formula; space group; case; theory; remark; result
YGe2TaO8; I-4; neutral Ta-on-Ge antisite (site 1 of 2), 24-atom cell; DD-r²SCANH; -; "theoretical width of the largest electronic gap close to E_F 3.965 eV; theoretical E_LUMO − E_HOMO 0.000 eV; M_tot per cell 1 Bohr magnetons; maximum site-projected spin moment 0.424 Bohr magnetons"
MnO2; Fd-3m; (001) facet, 8.0 Å thick; DFT (r2SCAN); not the ground state; valence band maximum below the vacuum level 6.3 eV
CaPt2; P6_3/mmc; -; hybrid DFT (HSE06); -; theoretical band gap 0.0 eV
AlPSe3; C2/m; As at the P position (As_{P}), site fraction 1/6; MN12-SX; -; "theoretical width of the largest electronic gap close to E_F 1.745 eV; theoretical E_LUMO − E_HOMO 1.745 eV"
Hf2ZrC2N; P3m1; (11-20) surface, 8.1 Å film; hybrid DFT (HSE06); -; N(E) within ~0.2 eV of E_F 0.159 states/eV per atom
MgGeSb2; P3m1; (11-20) facet, 8.9 Å thick; DFT-PBEsol; -; electron affinity (EA) 4.6 eV
V5Ru2; C2/m; (100) facet, 9.3 Å thick; optB88-vdW; -; N(E) within ~0.2 eV of E_F 1.082 states/eV per atom
ordered GaP0.2As0.6Sb0.2; Imm2; (010) facet, 8.1 Å thick; HSE03; -; theoretical band gap 1.2 eV
Hf2ZrN2; R3m; (11-20) facet, 11.2 Å thick; DFT (r2SCAN); -; E_vac − E_F 3.4 eV
Ta5Mo; P4/mmm; (110) facet, 6.9 Å thick; DFT (r2SCAN); -; theoretical band gap 0.0 eV
TiPd4Al3; R-3m; -; DFT (r2SCAN); -; "a-axis length 4.361 angstrom; unit-cell parameter c 21.27 angstrom"
Zr3Ti3NiSb2; P31m; -; hybrid DFT (HSE06); -; N(E) within ~0.4 eV of E_F 0.631 states/eV per atom
CaMg2S3; P-3m1; -; hybrid DFT (HSE06); -; formation energy from the elements -1.8 eV atom⁻¹
Sr3BSbO3; P6_3/mmc; Sn at the Sb position (Sn_{Sb}), site fraction 1/6; DFT (r2SCAN); -; "M_tot per cell 1 Bohr magnetons; maximum site-projected spin moment 0.452 Bohr magnetons"
Zr2Pd2Au; Cmcm; -; hybrid DFT (HSE06); -; theoretical band gap 0.0 eV
ordered In0.5Ga1.5NSb; C2; -; r²SCAN+rVV10+SOC; -; N(E) within ~0.4 eV of E_F 0.143 states/eV per atom